crystal, space group, system, theory, remark, result
Ag4Cu3, R-3m, "neutral missing silver atom (next to 9 Ag and 3 Cu), supercell size: 28 atoms", rev-vdW-DF2, -, density of states N(E) averaged over approximately E_F ± 0.4 eV 0.284 states/eV per atom
MnFeSi2, P4/mmm, "zinc atom occupying an iron lattice site, 1 of 8 replaced", hybrid DFT (HSE06), -, density of states N(E) averaged over approximately E_F ± 0.4 eV 0.218 states/eV per atom
Ir3Zn7, P-1, "nickel atom occupying a zinc lattice site (site 4 of 4), 1 of 21 replaced", SCAN+rVV10, -, density of states N(E) averaged over approximately E_F ± 0.4 eV 0.318 states/eV per atom
GaIn3N3As, Pm, -, rev-vdW-DF2, -, density of states N(E) averaged over approximately E_F ± 0.4 eV 0.111 states/eV per atom
MoNi5, Cmmm, "platinum atom occupying a nickel lattice site (site 3 of 3), 1 of 30 replaced", HSE03, -, density of states N(E) averaged over approximately E_F ± 0.4 eV 0.668 states/eV per atom
ScCuGa2, P4/mmm, "lutetium atom occupying a scandium lattice site, 1 of 8 replaced", r2SCAN+SOC, -, density of states N(E) averaged over approximately E_F ± 0.4 eV 0.460 states/eV per atom
Cu3AsSe4, I-42m, "Rh substituting for Cu (site 1 of 2), 1 in 12", hybrid DFT (HSE06), -, density of states N(E) averaged over approximately E_F ± 0.4 eV 0.186 states/eV per atom
TiRu4Al3, I4/mmm, "neutral missing titanium atom, supercell size: 32 atoms", WC, -, density of states N(E) averaged over approximately E_F ± 0.4 eV 0.854 states/eV per atom
Sr2MnCu3As4, P-4m2, "phosphorus atom occupying an arsenic lattice site (site 2 of 3), 1 of 16 replaced", DFT (r2SCAN), not the ground state, density of states N(E) averaged over approximately E_F ± 0.4 eV 0.201 states/eV per atom; spin polarization P close to the Fermi level 17.33 %; total magnetization of the cell 19.36 Bohr magnetons; largest local magnetic moment (spin contribution) 4.253 Bohr magnetons
MgScPd4Ga2, P4/mmm, "cobalt atom occupying a palladium lattice site, 1 of 16 replaced", r2SCAN+rVV10, -, density of states N(E) averaged over approximately E_F ± 0.4 eV 0.434 states/eV per atom; spin polarization P close to the Fermi level -2.82 %; total magnetization of the cell 1.782 Bohr magnetons; largest local magnetic moment (spin contribution) 1.684 Bohr magnetons
Au, Fm-3m, -, rev-vdW-DF2, -, density of states N(E) averaged over approximately E_F ± 0.4 eV 0.287 states/eV per atom
TiGaF6, R-3, "Sn substituting for Ti, 1 in 4", hybrid DFT (HSE06), -, density of states N(E) averaged over approximately E_F ± 0.4 eV 0.132 states/eV per atom; spin polarization P close to the Fermi level 99.73 %; total magnetization of the cell 2 Bohr magnetons; largest local magnetic moment (spin contribution) 0.532 Bohr magnetons